DFT results

At the r²SCAN level, Fe replacing W at the coherent twin interface with (112) twin plane in W (Im-3m, No. 229) shows an iron Bader net charge at the nearest site to the fault plane of 0.12 e, a dNN(Fe), site closest to fault plane of 2.723 angstrom, a Bader charge on Fe in the bulk-like region far from the fault of 0.12 e, a shortest bond length of Fe in the bulk-like region away from the fault of 2.734 angstrom and a relaxation volume at a bulk-like site far from the fault plane of -3.0 Å3.